crystal  symmetry  case  theory  remark  result
Ni₂Si  No. 62  zirconium at the nickel position (ZrNi), most favorable crystallographically distinct site  optB86b-vdW on r2SCAN geometries  not checked against measurements  dissolution energy of Zr with elemental bulk Zr and Ni as reference states 0.82 eV
interstitial Y in organosilicate glass (SiCOH) with CH₂ making up a quarter of the inter-silicon bridges  -  charge state 0, averaged over the lowest-energy site in each cell  r2SCAN+rVV10 on r2SCAN geometries  not checked against measurements; the glass is a bond-switching model  formation energy in the Y-rich limit (bulk Y reference) 0.74 eV; solution energy (atomic Y reference) -3.60 eV
ZrN  No. 225  germanium at the zirconium position (GeZr), chemical potentials bounded by the elemental phases or spontaneous vacancy formation, competing compounds not considered  optB86b-vdW on r2SCAN geometries  not checked against measurements  solution energy of Ge under Zr-rich conditions, relative to bulk Ge 4.89 eV; solution energy of Ge under N-rich conditions, relative to bulk Ge 2.07 eV
RhSi  No. 62  potassium at the rhodium position (KRh)  RPBE on r2SCAN geometries  not checked against measurements  dissolution energy of K with elemental bulk K and Rh as reference states 6.04 eV
WSi₂  No. 139  scandium at the tungsten position (ScW)  RPBE on r2SCAN geometries  not checked against measurements; may not be converged with the cell's size  dissolution energy of Sc with elemental bulk Sc and W as reference states 0.84 eV
interstitial Pd in amorphous MoN  -  relaxed from the largest voids, site-averaged  r2SCAN  not checked against measurements; a learned potential made the glass; an estimate, as the glass settled further at some sites; the glass settled further at some sites  formation energy in the Pd-rich limit (bulk Pd reference) 0.94 eV
Mo₃Si  No. 223  phosphorus at an interstitial site (Pᵢ), lowest-energy site, P referenced to gas-phase P2  RPBE on rescaled r2SCAN geometries  not checked against measurements  solution energy without ZPE correction 4.34 eV; energy of dissolution (r2SCAN ZPVE included) 4.39 eV
RuTi  Pm-3m  Ag on Ru's site, rich limits set by the pure elements or spontaneous vacancies, ignoring other compounds  RPBE on r2SCAN geometries  not checked against measurements  solution energy of Ag under Ru-rich conditions, relative to bulk Ag 2.43 eV; solution energy of Ag under Ti-rich conditions, relative to bulk Ag 0.94 eV
Pd₂Si  No. 189  lithium at the silicon position (LiSi), most favorable crystallographically distinct site  optB86b-vdW on r2SCAN geometries  not checked against measurements  dissolution energy of Li with elemental bulk Li and Si as reference states 0.77 eV
NbB₂  No. 191  chlorine trapped by the boron vacancy, Cl coordinated by 1 B, vacancy formation energy included, Cl from HCl releasing H₂, removed B referenced to elemental B  RPBE on rescaled r2SCAN geometries  not checked against measurements; the real crystal is probably full of vacancies, unlike this ideal one  solution energy without ZPE correction 9.15 eV; energy of dissolution (r2SCAN ZPVE included) 9.16 eV
interstitial Ag in amorphous Si₃N₄  -  q = -1, EF = Eg/2 above the VBM, average of the lowest-energy sites of all cells  HSE06 on r2SCAN geometries  not checked against measurements; a learned potential made the glass; the guest binds to a flaw of the glass in some cells  solution energy (atomic Ag reference) -0.22 eV
WC  No. 187  tin at the tungsten position (SnW), chemical potentials bounded by the elemental phases or spontaneous vacancy formation, competing compounds not considered  optB86b-vdW on r2SCAN geometries  not checked against measurements  solution energy of Sn under W-rich conditions, relative to bulk Sn 5.91 eV; solution energy of Sn under C-rich conditions, relative to bulk Sn 5.42 eV